| crystal | case | functional | distance from the Pt atom to its nearest neighbour, P (charge +1) [Å] | displacement of the Pt atom from the lattice site (charge +1) [Å] | distance from the Pt atom to its nearest neighbour, P (charge 0) [Å] | displacement of the Pt atom from the lattice site (charge 0) [Å] | distance from the Pt atom to its nearest neighbour, P (charge -1) [Å] | displacement of the Pt atom from the lattice site (charge -1) [Å] |
|---|---|---|---|---|---|---|---|---|
| GaP (gallium phosphide) | substitutional platinum on the gallium site | DD-RSH-CAM | 2.28 | 0.20 | 2.31 | 0.15 | 2.30 | 0.19 |